formula  symmetry  case  theory  remark  result
Ca5AuZn4  P4/mmm  neutral Ca vacancy (site 2 of 3), 40-atom cell  DFT-PBEsol  -  density of states N(E) averaged over approximately EF ± 0.4 eV 0.697 states/eV per atom
Au₂Sn₃  P6₃/mmc, No. 194  (0001) surface, 6.6 Å thick film  r2SCAN+rVV10  -  vacuum work function 4.16 eV
Ga₄Pd₈Y  C2/m, No. 12  Sn-on-Ga substitution (Sn_{Ga}), site fraction 1/8  hybrid DFT (HSE06)  -  energy of substitution 0.65 eV
Al₅Co₄V  P4/mmm, No. 123  (101) surface, 11.0 Å thick film  DFT (r2SCAN)  doubtful  E_surf 2.49 J/m^2
FeNbF6  Fm-3m  V substituting for Nb, 1 in 4  DFT-PBEsol  -  density of states N(E) averaged over approximately EF ± 0.4 eV 0.602 states/eV per atom; spin polarisation near the Fermi level -55.40 %; M_tot per cell 15.54 Bohr magnetons; maximum spin magnetic moment on a single atom 3.565 Bohr magnetons
CaAu3Zn3  P63/m  (0001) surface, 8.4 Å film  DFT (r2SCAN)  -  E_surf 0.91 J/m^2
silicon sesquitelluride (Si₂Te₃)  -  neutral Si antisite on the Te site (Si_{Te}) in a sheet, 30-site supercell, μ_Si at the Si-rich limit  DFT (LDA)  doubtful: it includes the strain energy of another functional's geometry  energy of formation 1.55 eV
MgSc₂Se  R-3m, No. 166  (11-20) surface, 9.0 Å thick film  hybrid DFT (HSE06)  -  density of states N(E) averaged over approximately EF ± 0.2 eV 0.576 states/eV per atom
BiSc₄Te₃  Cmmm, No. 65  -  DFT (LDA)  -  enthalpy of formation -1.12 eV/atom
Ca₂Pt₄SnZn₃  P-4m2, No. 115  In-on-Zn substitution (In_{Zn}) (5-fold site), site fraction 1/12  HISS  -  density of states N(E) averaged over approximately EF ± 0.4 eV 0.279 states/eV per atom
AlGa₃P₂Sb₂  Amm2, No. 38  -  DFT-PBEsol  -  calculated energy gap between occupied and unoccupied states 0.181 eV
GdIr2Si2  I4/mmm  (100) surface, 8.1 Å film  hybrid DFT (HSE06)  not the ground state  net magnetization 1.45 μB/atom
AlCoRh₂  P3m1, No. 156  (11-20) surface, 8.0 Å thick film  DFT (r2SCAN)  -  E_surf 2.09 J/m^2
AsAuC₂Ti₄  P-6m2, No. 187  -  rMS-RPBEl  -  density of states N(E) averaged over approximately EF ± 0.4 eV 0.617 states/eV per atom
Co₂SnZr₂  -  (100) film, ≈11-Å-thick layer with the outermost Co substituted by Ir, indices in the ordered crystal's lattice basis  DFT-PBEsol  -  density of states N(E) averaged over approximately EF ± 0.2 eV 0.665 states/eV per atom
A15 Fe  Pm-3n  (001) surface, 7.2 Å film  DFT-PBEsol  -  net magnetization 2.37 μB/atom
AlClS  -  neutral S monovacancy (V_{S}) in a sheet, calculated in a cell of 36 atoms  HSEsol  doubtful  CBM depth below vacuum 4.96 eV
Ga₄LaPd  Cmcm, No. 63  -  DFT-PBEsol  -  cell parameter a 4.322 Å; length of lattice vector b 15.82 Å; c lattice constant 6.625 Å; volumetric mass density 7.688 g/cm^3; avg. NN distance rNN 2.623 Å; shortest interatomic distance 2.435 Å
Bi₂FInO₄  C2/m, No. 12  neutral O interstitial (Oᵢ), relative to the pure elements, supercell of 24 atoms  DFT-PBEsol  -  energy of formation 1.80 eV
r-Al₂Ti  -  -  TM  -  density of states N(E) averaged over approximately EF ± 0.4 eV 0.448 states/eV per atom
4H(a)-tantalum(IV) selenide  -  Sr-on-Ta substitution (Sr_{Ta}) (site 3 of 3), site fraction 1/16  optPBE-vdW  doubtful: it includes the strain energy of another functional's geometry  energy of substitution 1.48 eV
BiCa₄N₂SbZn₂  Pm, No. 6  -  DFT (r2SCAN)  -  effective mass of electrons 0.72 m0
ordered CdSe₀.₅Te₀.₅  Pmc2₁, No. 26  (110) surface, 11.5 Å thick film  vdW-DF3-opt1  -  VBM depth below vacuum 5.65 eV
Sr3In4Ga2  C2/m  (010) surface, 4.9 Å film  r2SCAN+SOC  -  density of states N(E) averaged over approximately EF ± 0.2 eV 0.609 states/eV per atom
Sb₆Se₂Te₇  P1, No. 1  Sn-on-Sb substitution (Sn_{Sb}) (site 6 of 6), site fraction 1/12  rVV10  -  energy of substitution -0.18 eV
Ge₂SeSn₂Te₃  P4mm, No. 99  -  DFT (r2SCAN)  -  cell parameter a 4.319 Å; c lattice constant 12.37 Å; volumetric mass density 6.078 g/cm^3; avg. NN distance rNN 2.814 Å; avg. distance from Se to its 6 NNs 3.071 Å
MnAl  Pm-3m  -  PBEsol+DMFT  -  largest long-lived d-shell local moment in the paramagnetic state 1.963 Bohr magnetons; instantaneous d-shell moment (maximum over sites) 2.569 Bohr magnetons
PtSr₂Zn  P2₁/m, No. 11  (010) surface, 6.6 Å thick film  DFT-PBEsol  -  vacuum work function 2.88 eV
NbSi₂Zr₂  P4/mbm, No. 127  neutral Nb antisite on the Zr site (Nb_{Zr}), relative to the pure elements, supercell of 30 atoms  MACE-MPA-0 (machine-learned potential)  -  energy of formation 0.49 eV
Ti2CPb  C2/m  -  DFT (LDA)  -  density of states N(E) averaged over approximately EF ± 0.4 eV 0.596 states/eV per atom
CrB-type strontium monogermanide  -  (001) surface, 14.5 Å thick film  hybrid DFT (HSE06)  doubtful  vacuum work function 2.90 eV
AlCoNiTi  F-43m, No. 216  Au-on-Co substitution (Au_{Co}), site fraction 1/8  DFT (r2SCAN)  doubtful: a missing or small moment may come from starting with too little spin, or none  density of states N(E) averaged over approximately EF ± 0.4 eV 0.816 states/eV per atom